Within DFT-r2SCAN, Al$_{2}$O$_{11}$Se$_{4}$ in Pc is found to have a bulk modulus of 74 GPa.

Within DFT-r2SCAN, AuNbZn$_{4}$ in P6/mmm is found to have a bulk modulus of 128 GPa.

Within DFT-r2SCAN, F$_{6}$PtRh in P-1 is found to have a bulk modulus of 57 GPa.

V3O5F3 in Cc was studied in r2SCAN+U, where its bulk modulus equals 63 GPa.

Within r2SCAN+rVV10, InBi in P4/nmm is found to have a bulk modulus of 36 GPa.

C$_{6}$H$_{4}$BO$_{2}$Cl in C2/c was studied in r2SCAN+rVV10, where its bulk modulus equals 12 GPa.

Within DFT-r2SCAN, NbNi$_{2}$P$_{2}$ in P-3m1 is found to have a bulk modulus of 194 GPa.

Within DFT-r2SCAN, GaLaZn in P6$_{3}$mc is found to have a bulk modulus of 66 GPa.

CrO$_{24}$P$_{6}$Ta$_{3}$ in R3 was studied in r2SCAN+U, where its bulk modulus equals 68 GPa.

Within r2SCAN+rVV10, TbBr in R-3m is found to have a bulk modulus of 29 GPa.

ordered Mg$_{0.5}$Zn$_{0.5}$O in P3m1 was studied in DFT-r2SCAN, where its bulk modulus equals 137 GPa.

Within DFT-r2SCAN, Cu$_{3}$Mn in P6$_{3}$/mmc is found to have a bulk modulus of 136 GPa.

Cu3Pd3B in Fd-3m was studied in DFT-r2SCAN, where its bulk modulus equals 185 GPa.

Within DFT-r2SCAN, CCo$_{6}$W$_{6}$ in Fd-3m is found to have a bulk modulus of 293 GPa.

Within DFT-r2SCAN, Al$_{3}$CuSr in I4mm is found to have a bulk modulus of 68 GPa.

Within DFT-r2SCAN, MoPd$_{2}$Ti$_{3}$ in Cmmm is found to have a bulk modulus of 175 GPa.